CaHfF6 (Fm-3m): theory against experiment

Lattice constant a. Calculations give 8.513 Å with DFT-HSE06 and 8.506 Å with DFT-r2SCAN. Experiment gives 8.462 Å (ordered ReO3 type, cubic, 298 K).